Calculated properties

[DFT-r2SCAN] Ta2Nb2ZrMoN6 [#174]: average DOS within approximately ±0.4 eV of the Fermi level = 0.122 states/eV per atom
[HSE06@PBE] HgMg3S3Se [P3m1], on the lattice of HgCd3S3Se: calculated E_gap = 1.40 eV
[DFT-PBEsol] Ru5Cu2Al3 [#10]: ΔEf = -0.16 eV/atom
[DFT-HSE06] TiGe [#216] (remark: doubtful: the step to a band edge, which was taken from another method's bands, may not hold here): calculated E_gap = 0.80 eV
[DFT-r2SCAN] ordered TiVSi1.5Ge0.5 [#6], -2.4% uniaxial strain along [100]: V/N = 14.0 Å^3/atom
[DFT-PBEsol] Na6AsPS4Se4 [#1], +1% biaxial strain in the (001) plane, other dimensions held: harmonic average of the effective mass of holes over crystal directions = 0.875 m0, energy difference ΔE with respect to the unstrained lattice = 0.325 meV/atom, mean in-plane stress σ∥ (positive = tensile) = 0.533 GPa
[DFT-PBEsol] scandium orthophosphate (ScPO4) [#82], on the lattice of AlPO4: lowest optical phonon frequency at Γ (imaginary shown as negative) = 98.83 cm⁻¹
[PBE+D3(BJ)] Sb2SSeTe [R3m], +1.5% biaxial strain in the (0001) plane: strain component in the direction normal to (0001) = -1.592 %